DFT results

Compound & Space group & System & lab value & Functional & Formation energy [eV per atom] \\
\hline
Ni3BeSi4 & R3m & - & - & r2SCAN & -0.34 \\
KNaTiO3 & C2/c & - & - & HSE06 & -2.54 \\
Ca2Cu2ZnGe3 & P21/m & - & - & r2SCAN & -0.47 \\
NbTaN & P31m & - & - & r2SCAN & -1.05 \\
rock-salt VN & - & without spin polarization & VN (Fm-3m): formation enthalpy = -217.2 kJ/mol (298 K) & r2SCAN & -1.15 \\
Pt4TmK & F-43m & - & - & r2SCAN & -0.73 \\
BeNi2As & Pmmn & - & - & PBE & -0.17 \\
RbTlMg2F6 & Fm-3m & - & - & r2SCAN0 & -3.37 \\